Simulation summary

| crystal | symmetry | method | maximum on-site magnetic moment [μB] | saturation magnetization [T] | magnitude of the spin polarization at the Fermi level [%] | ferromagnetic stabilization energy relative to the lowest competing magnetic order [meV per magnetic atom] |
|---|---|---|---|---|---|---|
| Lu2Co3B6 | Cmmm | r2SCAN | 1.20 | 0.00 | 0.00 | -49 |